| Crystal | Case | Functional | Remark | Result |
|---|---|---|---|---|
| HCl-modified a-HfO₂ (5.0 HCl per nm² added to the bare surface) | recoil ejection of HfCl3 from the surface, outward-normal kick to the whole HfCl₃ group incl. shared ligands, 3 Hf-O and 2 Cl-Hf bonds to the surface, Hf 2.27 Å below the highest atom, 1.19 nm² cell, 0 K, one trajectory, 11.77 eV recoil, departing fragment = kicked atoms plus ligands that stayed on them, minus any that broke away | r2SCAN molecular dynamics | may be off, as the trajectory didn't conserve energy well; a learned potential made the glass | E_⊥ of the departing fragment at 19.3 fs 9.66 eV; E_⊥ of the departing fragment at 40.3 fs 6.64 eV; E_⊥ of the departing fragment at 66.97 fs 4.25 eV; E_⊥ of the departing fragment at 98.47 fs 2.99 eV; E_⊥ of the departing fragment at 137.47 fs 1.89 eV; E_⊥ of the departing fragment at 183.97 fs 1.36 eV |
| oxygen-modified germanium (100) (starting surface: clean, p(2×2) asymmetric dimers, amount added: 0.8 atoms/nm²) | recoil ejection of Ge from the surface, kick along the outward normal to the Ge atom, which has 2 Ge-Ge and 1 Ge-O bonds to the surface and lies 0.07 Å below the highest atom, 1.28 nm² cell at 0 K, one trajectory after a recoil of 6.258 eV, the departing fragment being the kicked atoms with any ligands that hung on them, less any that have broken away | r2SCAN molecular dynamics | - | E_⊥ of the departing fragment at 163.88 fs 0.61 eV; E_⊥ of the departing fragment at 208.88 fs 0.61 eV |
| initially bare W(110), then modified (added H: 3.5 per nm²) | recoil ejection of WH from the surface, kick along the outward normal to the group WH as a whole with ligands that it shared with its neighbours, which has 10 W-W and 2 H-W bonds to the surface and whose W lies 1.06 Å below the highest atom, 0.85 nm² cell at 0 K, one trajectory after a recoil of 10.88 eV, the departing fragment being the kicked atoms with any ligands that hung on them, less any that have broken away | r2SCAN molecular dynamics | - | E_⊥ of the departing fragment at 16.19 fs 9.62 eV; E_⊥ of the departing fragment at 31.59 fs 8.12 eV; E_⊥ of the departing fragment at 51.39 fs 6.22 eV; E_⊥ of the departing fragment at 71.19 fs 4.40 eV; E_⊥ of the departing fragment at 97.04 fs 2.89 eV; E_⊥ of the departing fragment at 131.55 fs 1.67 eV |